ZB GaN containing 25% zinc and 25% tin (cation basis), unstressed, disorder represented by a single Ga$_{24}$Zn$_{12}$Sn$_{12}$N$_{48}$ quasirandom cell by HSE06 on r2SCAN+rVV10 geometries (remark: this method missed its lab check) → calculated bandgap energy (counting any defect levels) 1.2 eV
antipolar orthorhombic ZrO$_{2}$ (Pbca) with 3.12% of the cations replaced by Al and 1.56% of the anions by H, unstressed, disorder represented by a single Zr$_{31}$AlO$_{63}$H quasirandom cell by HSE06 on r2SCAN+rVV10 geometries (remark: not checked against measurements) → calculated bandgap energy (counting any defect levels) 5.3 eV
AlN (wurtzite), Sb content 8.33% of cation sites, unstressed, disorder represented by a single Al$_{44}$Sb$_{4}$N$_{48}$ quasirandom cell by HSE06 on r2SCAN+rVV10 geometries (remark: this method missed its lab check) → calculated bandgap energy (counting any defect levels) 1.9 eV
Al$_{0.75}$Sc$_{0.25}$N in the zinc blende structure with beryllium occupying 2.08% of the cation sites and oxygen 2.08% of the anion sites, unstressed, disorder represented by a single Al$_{35}$Sc$_{12}$BeN$_{47}$O quasirandom cell by PBEsol (remark: the same calculation in HSE06 missed its lab check) → calculated bandgap energy (counting any defect levels) 2.8 eV
Y/Mo-codoped HfO$_{2}$ in the antipolar Pbca phase, 12.5 cation% Y and 6.25 cation% Mo, unstressed, disorder represented by a single Hf$_{26}$Y$_{4}$Mo$_{2}$O$_{64}$ quasirandom cell by r²SCAN (remark: not checked against measurements) → calculated bandgap energy (counting any defect levels) 2.0 eV
(Li, P)-codoped AlN in the rocksalt structure (16.7% and 16.7% of cation sites, respectively), unstressed, disorder represented by a single Al$_{32}$Li$_{8}$P$_{8}$N$_{48}$ quasirandom cell by LDA (remark: the same calculation in HSE06 missed its lab check) → calculated bandgap energy (counting any defect levels) 2.1 eV
layered hexagonal (held flat) ZnO with Sc on 12.5% of the cation sites and compensating vacancies on 6.25% of the cation sites, stress-free, one quasi-random Zn39Sc6O48 cell by HSE06 on r2SCAN+rVV10 geometries (remark: this method missed its lab check) → calculated bandgap energy (counting any defect levels) 3.1 eV
barium-doped Hf$_{0.75}$Zr$_{0.25}$O$_{2}$, monoclinic P21/c polymorph, 6.25% cation-site substitution, 3.12% of O sites vacant as compensation, unstressed, disorder represented by a single Hf$_{23}$Zr$_{7}$Ba$_{2}$O$_{62}$ quasirandom cell by HSE06 (remark: not checked against measurements) → calculated bandgap energy (counting any defect levels) 5.5 eV
P21/c ZrO$_{2}$ with 6.25% of the cations replaced by Sr and 12.5% by Ta, unstressed, disorder represented by a single Zr$_{26}$Ta$_{4}$Sr$_{2}$O$_{64}$ quasirandom cell by HSE06 on r2SCAN+rVV10 geometries (remark: not checked against measurements) → calculated bandgap energy (counting any defect levels) 5.0 eV
La-doped wurtzite ZnO with La on 12.5% of cation sites and charge-compensating vacancies on 6.25% of cation sites, unstressed, one Zn$_{39}$La$_{6}$O$_{48}$ SQS, uniform polarity inversion across the flat-layer hexagonal state by HSE06 on r2SCAN+rVV10 geometries → calculated bandgap energy (at the transition state) 2.8 eV
w-Zn$_{0.67}$Mg$_{0.33}$O with 8.33% S on the anion sublattice, unstressed, disorder represented by a single Zn$_{32}$Mg$_{16}$O$_{44}$S$_{4}$ quasirandom cell by PBEsol (remark: the same calculation in HSE06 missed its lab check) → calculated bandgap energy (counting any defect levels) 1.5 eV
wurtzite Al$_{0.67}$Sc$_{0.33}$N carrying Hf on the cation sublattice at 8.33% site occupancy and C on the anion sublattice at 8.33% site occupancy, unstressed, one Al$_{28}$Sc$_{16}$Hf$_{4}$C$_{4}$N$_{44}$ SQS, uniform polarity inversion across the flat-layer hexagonal state by HSE06 on r2SCAN+rVV10 geometries → calculated bandgap energy (at the transition state) 1.7 eV
Pca2₁ Hf$_{0.5}$Zr$_{0.5}$O$_{2}$ with 3.12% Zn on cation sites, compensated by vacancies on 1.56% of O sites, on a (001) polar-phase template at -2% epitaxial strain, in its own energetically favored orientation, one Zr$_{16}$Hf$_{15}$ZnO$_{63}$ quasirandom configuration by LDA (remark: not checked against measurements) → calculated bandgap energy (counting any defect levels) 3.5 eV
Mg-doped m-HfO$_{2}$ (space group P21/c), 3.12 cat.% Mg, with 1.56% compensating and 1.56% uncompensated vacancies on the O sites, unstressed, disorder represented by a single Hf$_{31}$MgO$_{62}$ quasirandom cell by LDA (remark: not checked against measurements) → calculated bandgap energy (counting any defect levels) 1.9 eV
AlN, layered hexagonal, buckling suppressed by constraint, cation-site dopants Mg (4.17%) and Ge (4.17%), unstressed, disorder represented by a single Al$_{44}$Mg$_{2}$Ge$_{2}$N$_{48}$ quasirandom cell by HSE06 on r2SCAN+rVV10 geometries (remark: this method missed its lab check) → calculated bandgap energy (counting any defect levels) 4.1 eV
AlN, layered hexagonal, buckling suppressed by constraint, cation-site dopants Ca (16.7%) and Ti (16.7%), in-plane cell vectors of the wurtzite phase's (0001) plane scaled by -1% biaxial strain, one special quasi-random Al$_{32}$Ca$_{8}$Ti$_{8}$N$_{48}$ cell by HSE06 on r2SCAN+rVV10 geometries (remark: this method missed its lab check) → calculated bandgap energy (counting any defect levels) 1.6 eV
HfO$_{2}$:Ti (Pca2₁, Ti on 6.25% of cation sites), film orientation (001), biaxial strain 0%, one Hf$_{30}$Ti$_{2}$O$_{64}$ SQS, switching path: uniform, via tetragonal by HSE06 on r2SCAN+rVV10 geometries → calculated bandgap energy (at the transition state) 5.0 eV
monoclinic (P21/c) HfO2 with Ce on 12.5% of the cation sites, clamped to the polar phase's (001) plane at 0% biaxial strain, in its own lowest orientation, one quasi-random Hf28Ce4O64 cell by LDA (remark: not checked against measurements) → calculated bandgap energy (counting any defect levels) 2.2 eV
Al-substituted Pbca ZrO$_{2}$ (antipolar orthorhombic), Al/(all cations) = 12.5%, compensating O vacancy site fraction = 3.12%, on a (111) polar-phase template at +2% epitaxial strain, in its own energetically favored orientation, one Zr$_{28}$Al$_{4}$O$_{62}$ quasirandom configuration by HSE06 on r2SCAN+rVV10 geometries (remark: not checked against measurements; the antipolar phase is strongly distorted) → calculated bandgap energy (counting any defect levels) 5.2 eV
O-deficient perovskite SrZrO$_{3}$ with 1 O-site vacancy and 2 O-site N per 8 f.u., lowest-energy configuration found, zero stress, space group P1 by DD-PBE0 on r2SCAN+rVV10 geometries (remark: not checked against measurements) → calculated bandgap energy 4.0 eV